Simulation summary

Bi3CuO6 (space group P2/m, monoclinic) by r2SCAN+U => formation enthalpy -1.14 eV per atom
2H-VS2 (space group P63/mmc, hexagonal) by r²SCAN => formation enthalpy -1.03 eV per atom